compound & case & functional & remark & result \\
\hline
a-InGaZnO (In:Ga:Zn = 1:1:2) & Zn atom (neighbours O at 1.92, 1.93 and 1.96 Å; H at 1.70 Å; nearest metal Zn at 2.79 Å; 1.7 Å from the defect) at an O vacancy holding two H (charge +1; as two H on metals; the missing O was bonded to 1 Ga and 2 Zn; nearest metals Ga at 1.9 Å, Zn at 2.0 Å, Zn at 2.2 Å, Zn at 3.2 Å and Ga at 3.3 Å) & HSE06 on r2SCAN geometries & a learned potential made the glass; the structure isn't a minimum in HSE06; the isotropic part lacks core polarization; this form is never the stable one in HSE06 & ⁶⁷Zn isotropic hyperfine parameter A$_{iso}$ -10.5 MHz; ⁶⁷Zn hyperfine principal value (smallest in magnitude) 12.6 MHz; intermediate-magnitude principal component of the zinc-67 hyperfine interaction -18.6 MHz; principal ⁶⁷Zn hyperfine coupling constant of largest magnitude -25.4 MHz \\
low-density amorphous structure of InGaZnO$_{4}$ at 4.75 grams per cubic centimetre & Zn atom (neighbours O at 1.88, 1.91 and 1.95 Å; nearest metal Ga at 2.97 Å; 4.56 Å from the defect) at an O vacancy (charge +1; the missing O was bonded to 1 In, 2 Ga and 1 Zn; nearest metals Ga at 1.9 Å, Ga at 2.1 Å, In at 2.3 Å, Zn at 2.5 Å and Ga at 2.9 Å) & HSE06 on r2SCAN geometries & not checked against measurements; a learned potential made the glass; the isotropic part lacks core polarization; this form is never the stable one in HSE06 & ⁶⁷Zn isotropic hyperfine parameter A$_{iso}$ 27.9 MHz; ⁶⁷Zn hyperfine principal value (smallest in magnitude) 26.9 MHz; intermediate-magnitude principal component of the zinc-67 hyperfine interaction 27.5 MHz; principal ⁶⁷Zn hyperfine coupling constant of largest magnitude 29.2 MHz \\
a-InGaZnO (In:Ga:Zn = 5:1:6) & Zn atom (neighbours O at 1.95, 2.07 and 2.17 Å; H at 1.65 Å; nearest metal Zn at 2.80 Å; 1.65 Å from the defect) at an O vacancy holding one H (charge 0; as H on metal; the missing O was bonded to 1 In and 3 Zn; nearest metals Zn at 1.9 Å, Zn at 2.0 Å, In at 2.2 Å, Zn at 2.2 Å and Zn at 3.1 Å) & r2SCAN & not checked against measurements; a learned potential made the glass; it may ionize in a larger cell; the isotropic part lacks core polarization; this form is never the stable one in HSE06 & ⁶⁷Zn isotropic hyperfine parameter A$_{iso}$ 104 MHz; ⁶⁷Zn hyperfine principal value (smallest in magnitude) 97.0 MHz; intermediate-magnitude principal component of the zinc-67 hyperfine interaction 98.0 MHz; principal ⁶⁷Zn hyperfine coupling constant of largest magnitude 118 MHz \\
amorphous In-Zn-O with In:Zn = 1:2 & metal with the most spin at interstitial H (charge 0; with a neutral H atom or a hole on O) & HSE06 on r2SCAN geometries & a learned potential made the glass; the isotropic part lacks core polarization; such forms are almost never the stable ones; some sites aren't minima in HSE06; most sites ionize in HSE06 & isotropic ⁶⁷Zn hyperfine coupling (mean over 12 sites where that is Zn) -41.0 MHz; isotropic ⁶⁷Zn hyperfine coupling (lowest of 12 sites where that is Zn) -68.0 MHz; isotropic ⁶⁷Zn hyperfine coupling (highest of 12 sites where that is Zn) 4.0 MHz; scatter (1σ) of the isotropic ⁶⁷Zn hyperfine coupling (over 12 sites where that is Zn) 24 MHz \\
amorphous In-Ga-Zn oxide (In:Ga:Zn = 1:1:4) & Zn atom (neighbours O at 1.95, 1.96 and 1.97 Å; nearest metal Zn at 2.84 Å; 2.08 Å from the defect) with the most spin in its sphere at an O vacancy (charge +1; the missing O was bonded to 4 Zn; nearest metals Zn at 1.9 Å, Zn at 2.1 Å, Zn at 2.3 Å, Zn at 3.1 Å and In at 3.5 Å) & r2SCAN & not checked against measurements; a learned potential made the glass; the isotropic part lacks core polarization; this form is never the stable one in HSE06 & ⁶⁷Zn isotropic hyperfine parameter A$_{iso}$ 236 MHz; ⁶⁷Zn hyperfine principal value (smallest in magnitude) 227 MHz; intermediate-magnitude principal component of the zinc-67 hyperfine interaction 227 MHz; principal ⁶⁷Zn hyperfine coupling constant of largest magnitude 254 MHz \\
amorphous In-Zn-O with In:Zn = 1:3 & Zn atom (neighbours O at 1.95, 1.98 and 2.04 Å; nearest metal Zn at 2.81 Å; 1.84 Å from the defect) with the most spin in its sphere at an O vacancy (charge +1; the missing O was bonded to 2 In and 2 Zn; nearest metals Zn at 1.8 Å, In at 2.1 Å, Zn at 2.2 Å, In at 2.9 Å and Zn at 3.0 Å) & HSE06 on r2SCAN geometries & not checked against measurements; a learned potential made the glass; it may ionize in a larger cell; the isotropic part lacks core polarization; this form is never the stable one in HSE06 & ⁶⁷Zn isotropic hyperfine parameter A$_{iso}$ 296 MHz; ⁶⁷Zn hyperfine principal value (smallest in magnitude) 287 MHz; intermediate-magnitude principal component of the zinc-67 hyperfine interaction 288 MHz; principal ⁶⁷Zn hyperfine coupling constant of largest magnitude 313 MHz \\
a-InGaZnO (In:Ga:Zn = 2:1:1) & Zn atom (neighbours O at 1.91, 1.97, 1.97 and 2.06 Å; H at 1.80 Å; nearest metal Ga at 2.93 Å; 1.8 Å from the defect) at interstitial H (charge 0; as H on metal; nearest metals Zn at 1.8 Å, Zn at 1.9 Å, In at 2.0 Å, Zn at 2.4 Å and Ga at 3.2 Å) & r2SCAN & a learned potential made the glass; the isotropic part lacks core polarization; this form is never the stable one in HSE06 & ⁶⁷Zn isotropic hyperfine parameter A$_{iso}$ -26.8 MHz; ⁶⁷Zn hyperfine principal value (smallest in magnitude) -12.8 MHz; intermediate-magnitude principal component of the zinc-67 hyperfine interaction -28.9 MHz; principal ⁶⁷Zn hyperfine coupling constant of largest magnitude -38.6 MHz \\
amorphous In-Ga-Zn oxide (In:Ga:Zn = 1:3:6) & Zn atom (neighbours O at 1.88, 1.95, 1.99 and 2.14 Å; nearest metal Zn at 2.82 Å; 2.38 Å from the defect) at an O vacancy (charge +1; the missing O was bonded to 2 Ga and 2 Zn; nearest metals Ga at 1.9 Å, Zn at 2.4 Å, Zn at 2.4 Å, Ga at 2.7 Å and Ga at 3.5 Å) & r2SCAN & not checked against measurements; a learned potential made the glass; the isotropic part lacks core polarization; this form is never the stable one in HSE06 & ⁶⁷Zn isotropic hyperfine parameter A$_{iso}$ 2.6 MHz; ⁶⁷Zn hyperfine principal value (smallest in magnitude) 0.5 MHz; intermediate-magnitude principal component of the zinc-67 hyperfine interaction 2.0 MHz; principal ⁶⁷Zn hyperfine coupling constant of largest magnitude 5.3 MHz \\
amorphous Ga-Zn-O with Ga:Zn = 1:5 & Zn atom (neighbours O at 1.86, 1.93 and 1.96 Å; nearest metal Ga at 2.52 Å; 2.68 Å from the defect) at an O vacancy holding one H (charge 0; as H on metal; the missing O was bonded to 1 Ga and 3 Zn; nearest metals Ga at 1.7 Å, Zn at 2.2 Å, Zn at 2.3 Å, Zn at 2.7 Å and Zn at 3.3 Å) & r2SCAN & not checked against measurements; a learned potential made the glass; it may ionize in a larger cell; the isotropic part lacks core polarization; this form is never the stable one in HSE06 & ⁶⁷Zn isotropic hyperfine parameter A$_{iso}$ 121 MHz; ⁶⁷Zn hyperfine principal value (smallest in magnitude) 107 MHz; intermediate-magnitude principal component of the zinc-67 hyperfine interaction 111 MHz; principal ⁶⁷Zn hyperfine coupling constant of largest magnitude 145 MHz \\
amorphous In-Zn oxide (In:Zn = 1:5) & Zn atom (neighbours O at 1.91, 1.95 and 1.96 Å; H at 1.73 Å; nearest metal Zn at 2.97 Å; 1.73 Å from the defect) at interstitial H (charge 0; as H on metal; nearest metals Zn at 1.7 Å, Zn at 1.7 Å, Zn at 2.4 Å, Zn at 2.7 Å and Zn at 2.8 Å) & r2SCAN & a learned potential made the glass; the isotropic part lacks core polarization; this form is never the stable one in HSE06 & ⁶⁷Zn isotropic hyperfine parameter A$_{iso}$ -29.9 MHz; ⁶⁷Zn hyperfine principal value (smallest in magnitude) -16.3 MHz; intermediate-magnitude principal component of the zinc-67 hyperfine interaction -30.6 MHz; principal ⁶⁷Zn hyperfine coupling constant of largest magnitude -42.7 MHz \\
amorphous Ga-Zn oxide (Ga:Zn = 1:1) & Zn atom (neighbours O at 1.92, 1.96 and 1.97 Å; H at 1.68 and 1.78 Å; nearest metal Ga at 3.10 Å; 1.68 Å from the defect) at an O vacancy holding two H (charge +1; as two H on metals; the missing O was bonded to 2 Ga and 1 Zn; nearest metals Ga at 2.0 Å, Zn at 2.0 Å, Ga at 2.4 Å, Zn at 3.1 Å and Ga at 3.2 Å) & HSE06 on r2SCAN geometries & a learned potential made the glass; the structure isn't a minimum in HSE06; the isotropic part lacks core polarization; this form is never the stable one in HSE06 & ⁶⁷Zn isotropic hyperfine parameter A$_{iso}$ -36.4 MHz; ⁶⁷Zn hyperfine principal value (smallest in magnitude) -25.4 MHz; intermediate-magnitude principal component of the zinc-67 hyperfine interaction -36.2 MHz; principal ⁶⁷Zn hyperfine coupling constant of largest magnitude -47.7 MHz \\
a-InGaZnO (In:Ga:Zn = 1:2:1) & Zn atom (neighbours O at 1.99, 2.02, 2.07, 2.10 and 2.21 Å; nearest metal Ga at 2.88 Å; 4.77 Å from the defect) at an O vacancy (charge +1; the missing O was bonded to 1 In, 1 Ga and 1 Zn; nearest metals Ga at 1.9 Å, Zn at 2.0 Å, In at 2.9 Å, Ga at 3.1 Å and Ga at 3.2 Å) & LAK on r2SCAN geometries & not checked against measurements; a learned potential made the glass; the isotropic part lacks core polarization; this form is never the stable one in HSE06 & ⁶⁷Zn isotropic hyperfine parameter A$_{iso}$ 6.3 MHz; ⁶⁷Zn hyperfine principal value (smallest in magnitude) 5.5 MHz; intermediate-magnitude principal component of the zinc-67 hyperfine interaction 5.7 MHz; principal ⁶⁷Zn hyperfine coupling constant of largest magnitude 7.7 MHz \\
amorphous Ga-Zn-O with Ga:Zn = 1:2 & Zn atom (neighbours O at 1.94, 1.95, 1.97 and 1.99 Å; nearest metal Ga at 2.83 Å; 2.58 Å from the defect) at interstitial H (charge 0; as H on metal; nearest metals Zn at 1.8 Å, Zn at 1.8 Å, Zn at 2.0 Å, Zn at 2.6 Å and Ga at 2.8 Å) & HSE06 on r2SCAN geometries & a learned potential made the glass; the structure isn't a minimum in HSE06; the isotropic part lacks core polarization; this form is never the stable one in HSE06 & ⁶⁷Zn isotropic hyperfine parameter A$_{iso}$ -7.9 MHz; ⁶⁷Zn hyperfine principal value (smallest in magnitude) -7.7 MHz; intermediate-magnitude principal component of the zinc-67 hyperfine interaction -8.0 MHz; principal ⁶⁷Zn hyperfine coupling constant of largest magnitude -8.1 MHz \\
amorphous In-Ga-Zn oxide (In:Ga:Zn = 1:4:1) & Zn atom (neighbours O at 1.92, 1.94, 2.03 and 2.40 Å; nearest metal Ga at 2.94 Å; 2.0 Å from the defect) at an O vacancy (charge +1; the missing O was bonded to 1 In, 2 Ga and 1 Zn; nearest metals Ga at 1.7 Å, Zn at 2.0 Å, Ga at 2.3 Å, In at 2.4 Å and Ga at 3.5 Å) & LAK on r2SCAN geometries & not checked against measurements; a learned potential made the glass; the isotropic part lacks core polarization; this form is never the stable one in HSE06 & ⁶⁷Zn isotropic hyperfine parameter A$_{iso}$ 64.0 MHz; ⁶⁷Zn hyperfine principal value (smallest in magnitude) 55.3 MHz; intermediate-magnitude principal component of the zinc-67 hyperfine interaction 56.3 MHz; principal ⁶⁷Zn hyperfine coupling constant of largest magnitude 80.4 MHz \\
a-InGaZnO (In:Ga:Zn = 2:1:2) & Zn atom (neighbours O at 1.97, 1.97 and 2.13 Å; nearest metal Ga at 2.84 Å; 1.9 Å from the defect) with the most spin in its sphere at an O vacancy (charge +1; the missing O was bonded to 2 In, 1 Ga and 1 Zn; nearest metals Zn at 1.9 Å, In at 2.2 Å, Ga at 2.4 Å, In at 2.6 Å and Zn at 3.1 Å) & HSE06 on r2SCAN geometries & not checked against measurements; a learned potential made the glass; it may ionize in a larger cell; the isotropic part lacks core polarization; this form is never the stable one in HSE06 & ⁶⁷Zn isotropic hyperfine parameter A$_{iso}$ 408 MHz; ⁶⁷Zn hyperfine principal value (smallest in magnitude) 400 MHz; intermediate-magnitude principal component of the zinc-67 hyperfine interaction 402 MHz; principal ⁶⁷Zn hyperfine coupling constant of largest magnitude 422 MHz \\
a-InGaZnO (In:Ga:Zn = 2:1:3) & Zn atom (neighbours O at 1.89, 1.89 and 1.94 Å; nearest metal Zn at 2.94 Å; 2.18 Å from the defect) at an O vacancy (charge +1; the missing O was bonded to 1 In, 1 Ga and 1 Zn; nearest metals Ga at 2.0 Å, Zn at 2.2 Å, In at 2.3 Å, In at 2.9 Å and Zn at 3.2 Å) & r2SCAN & not checked against measurements; a learned potential made the glass; the isotropic part lacks core polarization; this form is never the stable one in HSE06 & ⁶⁷Zn isotropic hyperfine parameter A$_{iso}$ 15.6 MHz; ⁶⁷Zn hyperfine principal value (smallest in magnitude) 11.8 MHz; intermediate-magnitude principal component of the zinc-67 hyperfine interaction 13.3 MHz; principal ⁶⁷Zn hyperfine coupling constant of largest magnitude 21.6 MHz \\
amorphous Ga-Zn-O with Ga:Zn = 2:1 & Zn atom (neighbours O at 1.88, 1.90, 2.03 and 2.07 Å; nearest metal Zn at 2.86 Å; 2.54 Å from the defect) at an O vacancy (charge +1; the missing O was bonded to 2 Ga and 2 Zn; nearest metals Ga at 1.8 Å, Zn at 2.1 Å, Ga at 2.4 Å, Zn at 2.5 Å and Ga at 3.4 Å) & HSE06 on r2SCAN geometries & not checked against measurements; a learned potential made the glass; the isotropic part lacks core polarization; this form is never the stable one in HSE06 & ⁶⁷Zn isotropic hyperfine parameter A$_{iso}$ -7.1 MHz; ⁶⁷Zn hyperfine principal value (smallest in magnitude) -6.3 MHz; intermediate-magnitude principal component of the zinc-67 hyperfine interaction -6.9 MHz; principal ⁶⁷Zn hyperfine coupling constant of largest magnitude -8.2 MHz \\
amorphous In-Zn oxide (In:Zn = 1:1) & Zn atom (neighbours O at 1.94, 1.97, 2.00 and 2.45 Å; H at 1.66 Å; nearest metal Zn at 2.68 Å; 1.66 Å from the defect) at interstitial H (charge 0; as H on metal; nearest metals Zn at 1.7 Å, In at 2.2 Å, Zn at 2.3 Å, In at 2.6 Å and Zn at 2.9 Å) & r2SCAN & a learned potential made the glass; the structure isn't a minimum in HSE06; the isotropic part lacks core polarization; this form is never the stable one in HSE06 & ⁶⁷Zn isotropic hyperfine parameter A$_{iso}$ -30.6 MHz; ⁶⁷Zn hyperfine principal value (smallest in magnitude) -12.9 MHz; intermediate-magnitude principal component of the zinc-67 hyperfine interaction -29.7 MHz; principal ⁶⁷Zn hyperfine coupling constant of largest magnitude -49.3 MHz \\